Computed values

Sn5SiC2 (Pm) / r2SCAN / mean nearest-neighbor distance d_NN(Sn): 2.388 angstrom
SnSi₄CGe₄ (P1) / r2SCAN / mean nearest-neighbor distance d_NN(Sn): 2.273 angstrom